DFT results

At the AMSET without the carriers' screening of phonons (r2SCAN's bands fitted to HSE06's, with spin-orbit coupling) level, YVO4 [I41/amd] (temperature: 900, bands: hse06, carriers: electrons, doping: 19) shows a Seebeck coefficient with 10¹⁹ electrons per cm³ at 900 K by AMSET of -437 μV/K, a peak power factor with electrons at 900 K by AMSET of 2.4 μW/(cm K²), a peak power factor with electrons at 900 K by AMSET along the best axis of 2.8 μW/(cm K²), a ratio of the best axis's peak power factor with electrons at 900 K by AMSET to the worst axis's at that doping of 1.3 and a peak figure of merit with electrons at 900 K for an assumed lattice of 0.18.
According to AMSET without the carriers' screening of phonons (r2SCAN's bands fitted to HSE06's, with spin-orbit coupling), Ag$_{2}$HgSiSe$_{4}$ [I$\bar{4}$2m] has a Seebeck coefficient with 10¹⁹ electrons per cm³ at 900 K by AMSET of -194 μV/K, a rate at which polar phonons scatter electrons in the pure crystal at 900 K of 142.6 per ps and a share of polar phonons in the pure crystal's scattering of electrons at 900 K of 95 %.
At the AMSET without the carriers' screening of phonons (r2SCAN's bands fitted to HSE06's, with spin-orbit coupling) level, KCaBiCl$_{6}$ [P2$_{1}$] (temperature: 900, bands: hse06, carriers: electrons, doping: 19) shows a Seebeck coefficient with 10¹⁹ electrons per cm³ at 900 K by AMSET of -544 μV/K, a peak power factor with electrons at 900 K by AMSET of 0.2 μW/(cm K²), a peak power factor with electrons at 900 K by AMSET along the best axis of 0.3 μW/(cm K²), a ratio of the best axis's peak power factor with electrons at 900 K by AMSET to the worst axis's at that doping of 1.3 and a peak figure of merit with electrons at 900 K for an assumed lattice of 0.02.
At the AMSET without the carriers' screening of phonons (r2SCAN's bands fitted to HSE06's, with spin-orbit coupling) level, Cu2AlBSe4 [I-4] shows a Seebeck coefficient with 10¹⁹ electrons per cm³ at 900 K by AMSET of -438 μV/K, a rate at which polar phonons scatter electrons in the pure crystal at 900 K of 90.1 per ps and a share of polar phonons in the pure crystal's scattering of electrons at 900 K of 88 %.